molybdenum (Mo) in Im-3m, substitutional Ru-S pair (both on Mo sites), 108-site supercell, 4.65 Å apart, on lattice sites 4.46 Å apart, sharing 1 host neighbour by DFT (r2SCAN) (remark: this method missed its lab check on indium's pairs in Cu and Ag) → pair binding energy (positive when binding is favorable) 0.037 eV